{"formula": "SnCdSe2", "sg": "P4/mmm", "xc": "r²SCAN", "density of states within about 0.2 eV of the Fermi level [states/eV per atom]": 0.169, "mean Fermi velocity [10⁵ m/s]": 7.413}
{"formula": "Al3Pd2", "sg": "P-3m1", "case": "on the lattice of Al3Ni2", "xc": "BLYP", "density of states within about 0.2 eV of the Fermi level [states/eV per atom]": 0.203}
{"formula": "MoRu3", "sg": "Imm2", "case": "+1.5% uniaxial strain along [001]", "xc": "GGA-PBEsol", "density of states within about 0.2 eV of the Fermi level [states/eV per atom]": 0.847, "mean Fermi velocity [10⁵ m/s]": 4.916, "energy relative to the unstrained cell [meV/atom]": 4.161, "uniaxial stress, positive in tension [GPa]": 6.492}
{"formula": "Al2MnReSi2", "sg": "#115", "xc": "GGA-PBEsol", "remark": "not the ground state", "density of states within about 0.2 eV of the Fermi level [states/eV per atom]": 0.408, "spin polarisation near the Fermi level [%]": -11.13, "largest spin moment on one atom [μB]": 2.290}
{"formula": "Fe2NiPtB4", "sg": "Pm", "xc": "r²SCAN", "density of states within about 0.2 eV of the Fermi level [states/eV per atom]": 0.332, "spin polarisation near the Fermi level [%]": -7.30, "largest spin moment on one atom [μB]": 2.243}
{"formula": "Cu3Pd3Sb2", "sg": "#25", "case": "at the lattice parameters of Ag3Cu3Sb2", "xc": "GGA-PBE", "density of states within about 0.2 eV of the Fermi level [states/eV per atom]": 0.433}
{"formula": "InLi", "sg": "#221", "xc": "revPBE+D3(BJ)", "density of states within about 0.2 eV of the Fermi level [states/eV per atom]": 0.283, "mean Fermi velocity [10⁵ m/s]": 12.66}
{"formula": "BAlPBi", "sg": "#160", "case": "at 4 GPa", "xc": "r2SCAN+D3(BJ)", "density of states within about 0.2 eV of the Fermi level [states/eV per atom]": 0.291, "mean Fermi velocity [10⁵ m/s]": 9.862}
{"formula": "WC", "sg": "#160", "case": "-1.2% (0001) biaxial strain", "xc": "DFT-LDA", "density of states within about 0.2 eV of the Fermi level [states/eV per atom]": 0.392, "mean Fermi velocity [10⁵ m/s]": 4.668, "energy relative to the unstrained cell [meV/atom]": 6.240, "mean in-plane stress, positive in tension [GPa]": -9.028}
{"formula": "IrCu5", "sg": "C2/m", "case": "on the lattice of NiCu5", "xc": "GGA-PBE", "density of states within about 0.2 eV of the Fermi level [states/eV per atom]": 0.530}
{"formula": "NbZr2HfN4", "sg": "#160", "case": "+1.5% uniaxial deformation along [0001], cell otherwise fixed", "xc": "r²SCAN", "density of states within about 0.2 eV of the Fermi level [states/eV per atom]": 0.356, "energy relative to the unstrained cell [meV/atom]": 3.285, "uniaxial stress, positive in tension [GPa]": 6.237}
{"formula": "WZrC2", "sg": "#187", "xc": "rev-vdW-DF2", "density of states within about 0.2 eV of the Fermi level [states/eV per atom]": 0.652, "mean Fermi velocity [10⁵ m/s]": 3.075}
{"formula": "TiZrSi2", "sg": "#26", "xc": "LAK", "density of states within about 0.2 eV of the Fermi level [states/eV per atom]": 0.255}
{"formula": "W2Mo2Ru3Rh", "sg": "Pm", "case": "-3.6% uniaxial strain along [100], other dimensions held", "xc": "GGA-PBEsol", "density of states within about 0.2 eV of the Fermi level [states/eV per atom]": 0.786, "energy relative to the unstrained cell [meV/atom]": 31.59, "uniaxial stress, positive in tension [GPa]": -19.66}
{"formula": "KB2C6", "sg": "#38", "xc": "PW91", "density of states within about 0.2 eV of the Fermi level [states/eV per atom]": 0.229}
{"formula": "GaZnAgAs2", "sg": "#10", "xc": "DFT-LDA", "density of states within about 0.2 eV of the Fermi level [states/eV per atom]": 0.295}
{"formula": "LaAl2", "sg": "Fd-3m", "case": "on the lattice of ScAl2", "xc": "PW91", "density of states within about 0.2 eV of the Fermi level [states/eV per atom]": 0.566}
{"formula": "Sr2MgBiO6", "sg": "Fm-3m", "xc": "DFT-LDA", "density of states within about 0.2 eV of the Fermi level [states/eV per atom]": 0.565, "shear modulus (Hill average) [GPa]": 57.90, "Young's modulus (Hill average) [GPa]": 151.0, "elastic constant C11 [GPa]": 251.8, "elastic constant C12 [GPa]": 66.25, "elastic constant C44 [GPa]": 41.82}
{"formula": "SnGe", "sg": "I-4m2", "xc": "r²SCAN", "density of states within about 0.2 eV of the Fermi level [states/eV per atom]": 0.074}
{"formula": "GaInNAs", "sg": "#156", "xc": "rSCAN", "density of states within about 0.2 eV of the Fermi level [states/eV per atom]": 0.079}
{"formula": "NiCoSbI", "sg": "#156", "xc": "DFT-LDA", "density of states within about 0.2 eV of the Fermi level [states/eV per atom]": 0.779, "mean Fermi velocity [10⁵ m/s]": 2.355, "spin polarisation near the Fermi level [%]": -32.68, "largest spin moment on one atom [μB]": 1.770}
{"formula": "Nb2NPO", "sg": "#10", "xc": "r²SCAN", "density of states within about 0.2 eV of the Fermi level [states/eV per atom]": 0.454}
{"formula": "MoWGeSi3", "sg": "#38", "case": "+0.5% (100) biaxial strain", "xc": "GGA-PBEsol", "remark": "doubtful", "density of states within about 0.2 eV of the Fermi level [states/eV per atom]": 0.111}
{"formula": "SnGeS2TeSe", "case": "2D sheet, +3% in-plane uniaxial strain perpendicular to the shortest lattice vector, other dimensions fixed", "xc": "PBE+rVV10L", "remark": "doubtful", "density of states within about 0.2 eV of the Fermi level [states/eV per atom]": 0.256}
{"formula": "Co6NbTi", "sg": "#187", "xc": "GGA-PBEsol", "density of states within about 0.2 eV of the Fermi level [states/eV per atom]": 1.165, "largest spin moment on one atom [μB]": 0.000}
{"formula": "Mo4WAs4P", "sg": "#8", "xc": "SCAN", "density of states within about 0.2 eV of the Fermi level [states/eV per atom]": 0.386}
{"formula": "rock-salt LaSb", "case": "-1% (001) biaxial strain", "xc": "rSCAN", "remark": "doubtful", "density of states within about 0.2 eV of the Fermi level [states/eV per atom]": 0.088}
{"formula": "NiAg2Hg", "sg": "C2/m", "xc": "GGA-PBE", "density of states within about 0.2 eV of the Fermi level [states/eV per atom]": 0.462, "mean Fermi velocity [10⁵ m/s]": 6.488}
{"formula": "InNi2Sb", "sg": "#4", "case": "at 12 GPa", "xc": "LDA (VWN)", "density of states within about 0.2 eV of the Fermi level [states/eV per atom]": 0.406}
{"formula": "BaMg2Al2", "sg": "Cm", "xc": "GGA-PBEsol", "density of states within about 0.2 eV of the Fermi level [states/eV per atom]": 0.534}
{"formula": "SnCdAs2", "sg": "#160", "xc": "GGA-PBEsol", "density of states within about 0.2 eV of the Fermi level [states/eV per atom]": 0.186, "mean Fermi velocity [10⁵ m/s]": 4.038}
{"formula": "CoFe", "sg": "R-3m", "case": "+1.5% uniaxial strain along [0001]", "xc": "GGA-PBEsol", "remark": "doubtful", "density of states within about 0.2 eV of the Fermi level [states/eV per atom]": 1.249, "spin polarisation near the Fermi level [%]": -33.89}